First-principles data

LDA run on bilayer of GaSe-type GaInTe2 (Te-In-Ga-Te from the bottom) on GaSe-type GaInTe2 (Te-Ga-In-Te from the bottom) in AbbA AccA stacking, stacking written from the bottom layer up, anion sites capitalized (remark: not checked against measurements) finished: energy referenced to the AbbA BaaB stacking configuration = 87.61 meV per unit cell, vdW gap d_vdW (atomic plane to atomic plane) = 4.046 angstrom
HSE06-D3(BJ) on r2SCAN+rVV10 geometries run on a bilayer of GaSe-type GaInSe2 (Se-In-Ga-Se from the bottom) on GaSe-type GaInSe2 (Se-Ga-In-Se from the bottom) in AbbA CbbC stacking, sites lettered from the bottom, anions in capitals (remark: not checked against measurements; sensitive to the layer spacing, which this method didn't relax) finished: energy referenced to the AbbA BaaB stacking configuration = -1.58 meV per unit cell
r2SCAN+rVV10 run on bilayer of GaSe-type In2SSe (S-In-In-Se from the bottom) with its upper layer shifted 7/12 of the cell's long diagonal from AbbA AccA stacking, sites lettered from the bottom, anions in capitals, AbbA BaaB is at 1/3 (remark: not checked against measurements) finished: energy referenced to the AbbA BaaB stacking configuration = 12.92 meV per unit cell, vdW gap d_vdW (atomic plane to atomic plane) = 3.140 angstrom, ΔV (top vacuum − bottom vacuum) = 328.9 mV
optB86b-vdW run on GaSe-type Ga2SeTe bilayer in AbbA CbbC stacking with the layers facing each other through their Se planes, each layer Se-Ga-Ga-Te from the interface outward, stacking written from the bottom layer up, anion sites capitalized (remark: not checked against measurements; sensitive to the choice of valence shells) finished: energy referenced to the AbbA BaaB stacking configuration = -13.35 meV per unit cell, vdW gap d_vdW (atomic plane to atomic plane) = 3.044 angstrom
HSE06-D3(BJ) on r2SCAN+rVV10 geometries run on bilayer of GaSe-type In2SeTe (Te-In-In-Se from the bottom) on GaSe-type In2SeTe (Se-In-In-Te from the bottom) midway between AbbA BaaB and AbbA CbbC stacking, stacking written from the bottom layer up, anion sites capitalized (remark: not checked against measurements; sensitive to the layer spacing, which this method didn't relax) finished: energy referenced to the AbbA BaaB stacking configuration = 34.51 meV per unit cell
r2SCAN+rVV10 run on antiparallel bilayer of GaSe-type AlS with its upper layer shifted 7/12 of the cell's long diagonal from AbbA AccA stacking, sites lettered from the bottom, anions in capitals, AbbA BaaB is at 1/3 (remark: not checked against measurements) finished: energy referenced to the AbbA BaaB stacking configuration = 9.49 meV per unit cell, vdW gap d_vdW (atomic plane to atomic plane) = 3.323 angstrom
r2SCAN+rVV10 run on antiparallel bilayer of GaSe-type AlSe on GaSe in AbbA AccA stacking, sites labeled bottom to top, uppercase for anions and lowercase for cations, strained to the same lattice parameter (remark: not checked against measurements) finished: energy referenced to the AbbA BaaB stacking configuration = 62.78 meV per unit cell, vdW gap d_vdW (atomic plane to atomic plane) = 3.966 angstrom, ΔV (top vacuum − bottom vacuum) = 11.3 mV